Simulation summary

- Cu2ZnSnS4 (space group P-42c), Ge substituting for Sn, 1 in 4: PET-MAD-S 1.6+D3(BJ) (machine-learned potential) substitution energy 0.13 eV